[r2SCAN] P on Ti's site in amorphous Ti42C17N41, mean over sites (remark: not checked against measurements; a learned potential made the glass; only 1 site gave a value; sites were chosen for an easy hop of the host's atom): difference in vacancy-mediated diffusion activation energy from Ti self-diffusion, taken as barrier difference less vacancy binding energy = 0.16 eV